Simulation summary

At the HSE06 level, OY6 (P-31m, #162) shows a calculated VBM–CBM gap of 0.00 eV. According to HSE06, Ca2CuSi (Amm2, #38) has a calculated VBM–CBM gap of 0.00 eV. At the HSE06 level, ordered Ba0.8Ca0.2Te (I4/mmm, #139) shows a calculated VBM–CBM gap of 2.24 eV. At the HSEsol level, H3Hf3I3SeTe2 (Cm, #8) shows a calculated VBM–CBM gap of 2.12 eV.